First-principles data

Formula & Symmetry & Theory & Remark & ΔH$_{f}$ [eV atom⁻¹] \\
\hline
Cd$_{2}$PtAg & P4/mmm, tetragonal & LAK & doubtful: it includes the strain energy of another functional's geometry & -0.2 \\
Mg$_{2}$Sc$_{2}$Zr & I4/mmm, tetragonal & SevenNet-l3i5 (machine-learned potential) & doubtful: it relaxed to a cell whose proportions differ from the given one's by over 8% & 0.0 \\
Nb2Se3Te & P-6m2 & rMS-RPBEl & doubtful: it includes the strain energy of another functional's geometry & -0.7 \\
Os$_{2}$B$_{3}$ & P6$_{3}$/mmc, hexagonal & SCAN+rVV10 & - & -0.2 \\
ZrWCoSi2 & I-4m2 & SevenNet-l3i5 (machine-learned potential) & - & -0.5 \\
VW$_{2}$NbSi$_{8}$ & P4/mmm, tetragonal & BEEF-vdW & - & -0.4 \\
Be$_{2}$HgZnTe$_{4}$ & Pmm2, orthorhombic & N12 & - & -0.2 \\
BeHgS$_{2}$ & I$\bar{4}$2d, tetragonal & PET-MAD-S 1.6+D3(BJ) (machine-learned potential) & - & -0.8 \\
NaInSiF$_{6}$ & P312, trigonal & r²SCAN & - & -3.0 \\
HfSTe & P6$_{3}$mc, hexagonal & RPA@r2SCAN & doubtful: it includes the strain energy of another functional's geometry & -1.3 \\
Cs$_{4}$Cu$_{3}$AgPo$_{4}$ & I$\bar{4}$2m, tetragonal & r²SCAN & - & -0.5 \\
Ti$_{4}$MoCo$_{3}$ & P4/mmm, tetragonal & r²SCAN & doubtful: a missing or small moment may come from starting with too little spin, or none & -0.2 \\